DFT results

With r2SCAN on r2SCAN+rVV10 geometries, we obtain for a C atom (in CO; bonded to O, and to 3 Mo of the surface; one of 2 alike) of the adsorbed product of the step Co(C5H5)(CO)* → Co(C5H5)* + CO* (earlier: CoCp(CO)2 dissociates at its bond to CO) on clean Mo(110) surface (0.89 nm⁻² coverage) (remark: the product may have lower forms) a Bader charge of C (ground state) of 0.05 e, a Bader charge of C (with the core hole, counting its charge) of -0.53 e, an adsorbate's gain of Bader electrons with the core hole (which overstates the charge transfer) of 1.11 and a range of the initial-state C 1s shifts over the like atoms (highest less lowest) of 0.07 eV. Calculations on a C atom (in CO2; bonded to 2 O, and to O of the surface) of reacted CO2 (turned into CHO3 (with OH from the slab, on Hf)) on hydroxylated (-111) surface of monoclinic HfO2 with 2.3 terminal and 2.3 bridging OH groups per nm² (0.76 nm⁻² coverage) with r2SCAN on r2SCAN+rVV10 geometries (remark: other products may be lower) yield a Bader charge of C (ground state) of 2.33 e. With r²SCAN, we obtain for a B interstitial defect in 4H-SiC (4H polytype, charge +3, atom: C with 1 B at 1.74 Å and 4 Si at 1.93 to 2.05 Å, 1.7 Å from the defect) a Bader charge of C (ground state) of -2.74 e and a change in the Bader charge of C (from the perfect crystal) of -0.01 e. With r²SCAN, we obtain for a C interstitial defect in quartz (SiO2) (#154) (charge -2, atom: C with 1 O at 1.45 Å and 2 Si at 1.75 Å, part of the defect) a Bader charge of C (ground state) of -1.47 e. Calculations on a C atom (bonded to 4 F) of intact adsorbed CF4 on bare, unpassivated (0001) surface of the α polymorph of Al2O3 (0.73 nm⁻² coverage) with r2SCAN on r2SCAN+rVV10 geometries (remark: less sure, as electrons probably drifted into a level that the hole pulls down) yield a Bader charge of C (with the core hole, counting its charge) of 1.50 e and an adsorbate's gain of Bader electrons with the core hole (which overstates the charge transfer) of 0.21. Calculations on a C atom (bonded to 3 H and O) of intact adsorbed SiMe3(OMe) on clean Ir(111) surface (0.98 nm⁻² coverage) with r2SCAN on r2SCAN+rVV10 geometries yield a Bader charge of C (ground state) of 0.42 e, a Bader charge of C (with the core hole, counting its charge) of -0.61 e and an adsorbate's gain of Bader electrons with the core hole (which overstates the charge transfer) of 0.36. With r2SCAN on r2SCAN+rVV10 geometries, we obtain for a C atom (bonded to 3 H and Sn) of gaseous tris(dimethylamido)(methyl)tin (SnMe(NMe2)3) (free molecule) a Bader charge of C (ground state) of -0.38 e and a Bader charge of C (with the core hole, counting its charge) of -1.22 e. With r2SCAN on r2SCAN+rVV10 geometries, we obtain for a C atom (in C3H7Cl2Si; bonded to 3 H and C) of reacted Si(nPr)Cl3 (split into C3H7Cl2Si (on Ru) and Cl (on Ru)) on bare Ru(0001) (coverage 0.99 per nm²) (remark: other products may be lower; the hole is probably overscreened in this small cell; a charge-transfer final state, so the main line may lie higher) a Bader charge of C (with the core hole, counting its charge) of -1.11 e and an adsorbate's gain of Bader electrons with the core hole (which overstates the charge transfer) of 0.54. Calculations on a C atom (bonded to 3 H and C) of intact adsorbed EtOH on bare C54-TiSi2(001) (coverage 0.64 per nm²) with r2SCAN on r2SCAN+rVV10 geometries (remark: the thin slab distorts; the surface is metastable, as it has a lower form; the hole is probably overscreened in this small cell) yield a Bader charge of C (with the core hole, counting its charge) of -1.14 e and an adsorbate's gain of Bader electrons with the core hole (which overstates the charge transfer) of 0.40. Calculations on a C atom (bonded to 2 H, O and C; one of 4 alike) of gaseous tetraethoxygermane (Ge(OEt)4) (free molecule) with r2SCAN on r2SCAN+rVV10 geometries yield a Bader charge of C (ground state) of 0.56 e and a Bader charge of C (with the core hole, counting its charge) of -0.56 e. Calculations on a C atom (in CH3Zn; bonded to 3 H and Zn) of reacted ZnMe2 (split into CH3Zn (on Ru) and CH3 (on Al and Ru)) on bare, unpassivated (110) RuAl (1.00 nm⁻² coverage) with r2SCAN on r2SCAN+rVV10 geometries (remark: other products may be lower) yield a Bader charge of C (ground state) of -0.35 e, a Bader charge of C (with the core hole, counting its charge) of -1.15 e and an adsorbate's gain of Bader electrons with the core hole (which overstates the charge transfer) of 0.67. Calculations on a C atom (bonded to 3 H and N; C-N 1.46 Å) of intact adsorbed Hf(NMe2)4 on amorphous Si3N4 with areal densities of 4.3 × 10¹⁴ NH2/cm² and 4.3 × 10¹⁴ NH/cm² (0.86 nm⁻² coverage) with r2SCAN on r2SCAN+rVV10 geometries (remark: one small patch, and a learned potential made the glass; the surface is metastable, as it has a lower form; a bond of the surface opens) yield a Bader charge of C (ground state) of 0.32 e, a Bader charge of C (with the core hole, counting its charge) of -0.77 e and an adsorbate's gain of Bader electrons with the core hole (which overstates the charge transfer) of 0.10.